First-principles data

- SrAl2Si2O8 (space group C2/c): r2SCAN+rVV10 volumetric mass density 3.10 g cm⁻³, E$_{hull}$ (compound itself excluded from the hull) 10 meV per atom, energy of cohesion 6.51 eV per atom; vs experiment: density = 3.08 g/cm³ (monocelsian)